CoFeHf (Imma) by r2SCAN → E_f -0.27 eV/atom
RhNiCo6H2 (Fm-3m), double counting: fixed, kelvin: 600 by PBEsol+DMFT at 600 K with a fixed double counting, paramagnetic → gap in the paramagnetic DMFT spectral function 0.0 eV, mass enhancement m*/m from DFT+DMFT 2.1, DMFT Sommerfeld coefficient C_el/T per formula unit 131.7 mJ/(mol K²), largest PM-state long-lived site magnetic moment along one axis calculated with DMFT 0.7 Bohr magnetons, maximum DMFT instantaneous local moment √⟨m_z²⟩ 1.59 Bohr magnetons